Calculations on aluminum incorporated on the lanthanum sublattice in A-type La2O3 (charge -1, Cs but nearly C3v symmetry) with PBEsol at r²SCAN's lattice yield an average distance between the defect Al atom and 4 neighboring O atoms of 1.807 angstrom.
With r2SCAN, we obtain for aluminum incorporated on the silicon sublattice adjacent to hafnium incorporated on the silicon sublattice in alpha-quartz SiO2 [P3221] (charge 0, C1 symmetry) an average distance between the defect Al atom and 4 neighboring O atoms of 1.734 angstrom and a net μ_spin of 1 μ_B.